First-principles data

## the gas-phase silylation TiF4 + SiHCl3 → Ti(SiCl3)F3 + HF
PBE0-D3(BJ)//ωB97X-D3(BJ) results
remark: not checked against measurements
enthalpy of activation at 298 K (singlet pathway, from separated reactants): 200.6 kJ/mol

## wurtzite AlN (space group P63mc), interstitial C, charge +3, spin 1/2, about C3v symmetry, nucleus: Al with 4 N at 1.87 to 1.92 Å, 3.94 Å from the atom with the most spin, mean of 3 alike
PBEsol on HSE06 geometries results
remark: this charge is never the stable one; a lower, rearranged state exists
²⁷Al nuclear quadrupole coupling constant (NQCC): 3.85 MHz
site spin magnetisation (Voronoi-cell integration): 0.002 electrons